Within r²SCAN on r²SCAN+rVV10 geometries, a C atom (bonded to H, N and C; one of 2 alike) of intact adsorbed pyridine on F-terminated Si(111) (one F per top-layer Si atom) (surface concentration Γ = 0.87 nm⁻²) (remark: an idealized termination; less sure, as electrons probably drifted into a level that the hole pulls down) is found to have a Bader charge on C in the core-hole state, including the charge of the hole of -0.70 e and an adsorbate's uptake of Bader electrons in response to core ionisation (overstates the charge transfer) of 0.32.
An ordered monolayer of the phosphonic acid C10H6F17O3P (R-PO(OH)2 → RPO3H* + ½ H2, R = 1H,1H,2H,2H-perfluorodecyl) on pristine Al(111) (1-molecule cell, 3.63 molecules/nm²) was studied in BEEF-vdW on rev-vdW-DF2 geometries (remark: not checked against measurements), where its work function of the unfunctionalized surface equals 4.29 eV.